Calculated properties

With GGA-PBEsol, we obtain for the (100) surface plane of NiFe [C2, #5] (4.0 Å slab) a surface energy σ of 2.36 J/m^2.
Calculations on the (110) surface of CaB6 [Pm-3m] (14.7 Å film) with LDA (remark: doubtful: it includes the strain energy of another functional's geometry) yield a surface energy σ of 3.23 J/m^2.
With r²SCAN, we obtain for the (010) surface plane of Ca2Cu [Pnma, #62] (4.1 Å slab) (remark: doubtful: it includes the strain energy of another functional's geometry) a surface energy σ of 0.67 J/m^2.
With LDA, we obtain for the (111) surface plane of CaF2-type CoSi2 (9.2 Å slab) a surface energy σ of 1.85 J/m^2.
Calculations on the (11-20) surface plane of AlBNP [P3m1, #156] (11.1 Å slab) with r²SCAN yield a surface energy σ of 1.38 J/m^2.
Calculations on the (010) surface plane of In5GaAs6 [Cm, #8] (13.0 Å slab) with PET-OMat-S+D3(BJ) (machine-learned potential) yield a surface energy σ of 0.66 J/m^2.
With GGA-PBE, we obtain for the (010) surface of InGa2P3 [Imm2] (11.8 Å film) (remark: doubtful: it includes the strain energy of another functional's geometry) a surface energy σ of 0.73 J/m^2.
Calculations on the (11-20) surface plane of SnGe2SeTe2 [P3m1, #156] (6.3 Å slab) with GGA-PBE (remark: doubtful: it includes the strain energy of another functional's geometry) yield a surface energy σ of 0.28 J/m^2.
Calculations on the (100) surface plane of rutile-type ZrO2 (12.3 Å slab) with MACE-MPA-0+D3(BJ) (machine-learned potential) yield a surface energy σ of 1.34 J/m^2. In experiments on ZrO2 (monoclinic, P21/c), the mean surface energy is 2.9 J/m² (surface enthalpy, hydrated surface, averaged over facets, calorimetry on nanoparticles).
Calculations on the (0001) surface of Re [P63/mmc] (15.7 Å film) with EAM (force field) yield a surface energy σ of 2.25 J/m^2.
With LDA, we obtain for the (111) surface plane of antifluorite Li2Se (6.9 Å slab) a surface energy σ of 0.40 J/m^2.
With MACE-MPA-0 (machine-learned potential), we obtain for the (100) surface plane of ZrMoIr2Si2 [Pmn2_1, #31] (7.6 Å slab) a surface energy σ of 2.48 J/m^2.
With LDA, we obtain for the (110) surface plane of ScPdZnAl [F-43m, #216] (11.3 Å slab) (remark: doubtful: it includes the strain energy of another functional's geometry) a surface energy σ of 1.75 J/m^2.
With r²SCAN, we obtain for the (11-20) surface of Ga5PAs4 [R3m] (8.1 Å film) (remark: doubtful: it includes the strain energy of another functional's geometry) a surface energy σ of 0.73 J/m^2.
Calculations on the (10-10) surface of VMoN2 [P63/mmc] (4.8 Å film) with GGA-PBE yield a surface energy σ of 2.32 J/m^2.
Calculations on the (110) surface plane of L21-TiNi2Al (4.2 Å slab) with GGA-PBEsol (remark: doubtful: it includes the strain energy of another functional's geometry) yield a surface energy σ of 2.06 J/m^2.